DFT results

TiNb₃C₂ (P3m1) by PBEsol+SOC -> electronic DOS in a window of about ±0.2 eV centered on the Fermi energy 0.752 states/eV per atom